Calculated properties

1. Cu₂Se₃ (space group P6₃/mmc): r2SCAN+rVV10 cell volume per atom 18 Å3/atom
2. TlTiF₅ (space group Pnma): r2SCAN+rVV10 cell volume per atom 16 Å3/atom